Ca5AuZn4 (P4/mmm) by DFT (r2SCAN) => mean density of states in a window of roughly ±0.2 eV centred on EF 0.650 states/eV per atom
monoclinic Fe2Mn5(001) (C2/c), 9.4 Å thick by DFT-PBEsol (remark: doubtful) => mean density of states in a window of roughly ±0.2 eV centred on EF 1.267 states/eV per atom, spin polarisation of the electronic states near the Fermi level -2.29 %, largest local spin magnetic moment μ_spin 2.866 μ_B
orthorhombic PtHfSi2 (Pmn21) by r²SCAN+rVV10 => mean density of states in a window of roughly ±0.2 eV centred on EF 0.256 states/eV per atom
trigonal WTaN (P31m) by MS-PBEl => mean density of states in a window of roughly ±0.2 eV centred on EF 0.477 states/eV per atom
Y2Ni6B (Fm-3m), (111) surface, 17.8 Å film by WC (remark: doubtful: the average over energy may be far from the value at the Fermi level itself, and can even change the other way) => mean density of states in a window of roughly ±0.2 eV centred on EF 0.548 states/eV per atom
trigonal In3Sb2 (P-3m1) by vdW-DF-cx => mean density of states in a window of roughly ±0.2 eV centred on EF 0.356 states/eV per atom
hexagonal AlCuTi (P-6m2) by DFT (r2SCAN) => mean density of states in a window of roughly ±0.2 eV centred on EF 0.705 states/eV per atom, mean Fermi velocity ⟨vF⟩ 3.270 10⁵ m/s
trigonal Ga2BaGe2(11-20) (P-3m1), 10.8 Å thick by DFT-PBEsol => mean density of states in a window of roughly ±0.2 eV centred on EF 0.121 states/eV per atom
La2PdGa10, (101) film, about 13 Å thick (on the ordered crystal's own axes), with In for the outermost Ga by DFT-PBEsol => mean density of states in a window of roughly ±0.2 eV centred on EF 0.346 states/eV per atom
monoclinic iron chromium sulfide (FeCr2S4) (C2/m), (001) facet, 10.2 Å thick by DFT (r2SCAN) (remark: doubtful) => mean density of states in a window of roughly ±0.2 eV centred on EF 0.398 states/eV per atom, spin polarisation of the electronic states near the Fermi level 77.16 %
tetragonal PdLaSb2(100) (P4/nmm), 6.7 Å thick by DFT-PBEsol => mean density of states in a window of roughly ±0.2 eV centred on EF 0.782 states/eV per atom
hexagonal Al3NiSc3Si2(10-10) (P-62m), 22.7 Å thick by HISS => mean density of states in a window of roughly ±0.2 eV centred on EF 0.286 states/eV per atom